Within r2SCAN, SrV2O4Se2 [#2] is found to have an atomic volume of 17.5 A^3/atom.
Ti3MoN5 [#12] was studied in r2SCAN, where its atomic volume equals 9.8 A^3/atom.